Within revTPSS, the neutral Ge vacancy (VGe) (next to 1 C) in hexagonal CGe3 (#186) (supercell of 32 atoms, under carbon-rich conditions) (remark: doubtful: it includes the strain energy of another functional's geometry) is found to have an energy of formation of 0.78 eV.

A (001) slab of alpha-Ge (slab thickness 18.7 Å, H-passivated) was studied in HSE06 hybrid DFT, where its conduction band minimum below the vacuum level equals 3.63 eV.

Within DFT (PBEsol), Ti3SiO8 (Immm) is found to have an average high-frequency dielectric constant of 6.992 and a n_avg (long-wavelength limit, mean over directions) of 2.644.

Within DFT (PBEsol), a (110)-oriented slab of EuO (about 9 Å thick, with cerium in place of the outermost europium) is found to have a density of states within about 0.2 eV of the Fermi energy of 1.687 states/eV per atom, a degree of spin polarisation around E_F of 82.91 % and a largest local magnetic moment (spin contribution) of 6.526 Bohr magnetons.

Within DFT-LDA, a (100) slab of monoclinic HfN6Ti5 (#12) (slab thickness = 13.5 Å) is found to have a surface formation energy of 3.21 J m-2.

A Bi-for-Si substitution (BiSi) in rhombohedral C2MoSi (#160) (1 in every 7 substituted) was studied in DFT (PBEsol) (remark: doubtful: the average over energy may be far from the value at the Fermi level itself, and can even change the other way), where its density of states within about 0.4 eV of the Fermi energy equals 0.489 states/eV per atom.

A (110)-oriented slab of O2Ti (ca. 8 Å thick) was studied in DFT (PBEsol), where its ionization energy equals 6.96 eV.

Within r2SCAN meta-GGA, a neutral O interstitial in Sn3Si4 (Cm) (42-atom cell, Si-rich) is found to have an energy of formation of -3.81 eV.

Within PET-OMat-S (machine-learned potential), the (110) surface of Ta2Nb3CN4 (I4/mmm) (6.6 Å film) is found to have a surface formation energy of 1.08 J m-2.

Within r2SCAN meta-GGA, an Al-for-Sn substitution (AlSn) (next to 3 S and 3 Se) in rhombohedral S5Se3Sn4 (#160) (1 in every 8 substituted) is found to have a substitutional energy of -0.60 eV.

A (10-10) slab of omega-phase Ti (slab thickness = 18.5 Å) was studied in WC (remark: doubtful: it includes the strain energy of another functional's geometry), where its surface formation energy equals 2.54 J m-2. Experiment gives Ti (phase not stated) a mean surface energy of 1.7 J/m² (high temperature, printed temperature unit doubtful).

A (10-11)-oriented slab of NaNbO3 (about 9 Å thick, with sulfur in place of the outermost oxygen) was studied in DFT (PBE), where its calculated min. direct gap equals 2.891 eV.